| crystal | case | method | remark | result |
|---|---|---|---|---|
| reaction Ru(chd)(CO)3* → Ru(chd)(CO)2* + CO* on Ru(0001) precovered with 7.5 H per nm² | 1.59 nm² cell, chd: 1,3-cyclohexadiene | RPBE//rev-vdW-DF2 | - | forward activation barrier from the adsorbed reactant 0.06 eV; Ea,app (from the gas-phase reactant) -0.83 eV; ΔEa,app (covered − clean), with gas-phase reference states 0.22 eV |
| SiHF2(ads) → SiHF(ads) + F(ads) on the Mo(321) surface | - | optB88-vdW//rev-vdW-DF2 | the same calculation in rev-vdW-DF2 missed its lab check | forward activation barrier from the adsorbed reactant 0.35 eV |
| the reaction CH3NHC* → CH3NC* + H* on Ir(111) | - | RPBE//rev-vdW-DF2 | - | forward activation barrier from the adsorbed reactant 1.46 eV |